Computed values

LDA on r²SCAN+rVV10 geometries run on isolated slab with 8 metal-atom layers built from bulk P42/nmc HfO2 in the (100) orientation, orientation referred to a 3.6 Å × 3.6 Å × 5.2 Å cell, in-plane strain εxx = εyy = -1.5%, uncovered faces (remark: not checked against measurements; the film left that phase as it relaxed, and what it became depends on the search) finished: surface excess energy per unit area, averaged over both sides and referenced to the equally strained crystal = 1.507 J m-2, E_rel (ref. bulk m-phase, P21/c, at zero strain) = 528.6 meV per cation, absolute difference in E_vac between the top and bottom surfaces = 0.00 eV
one-shot HSE06 on r²SCAN+rVV10 orbitals and geometries run on slab model of the orthorhombic Pca21 ZrO2 (001) surface (free-standing, 6 cation layers), bulk P ∥ c, 2 NH3/face taken up in a 27 Å² cell, P+ and P− faces as cut (remark: not checked against measurements; the film left that phase as it relaxed, and what it became depends on the search) finished: slab energy in excess of the bulk crystal and free NH3 at 0 K, divided by the total area of both surfaces = 0.622 J m-2, excess energy over the bulk monoclinic (P21/c) polymorph and free NH3 molecules at 0 K = 235.1 meV per cation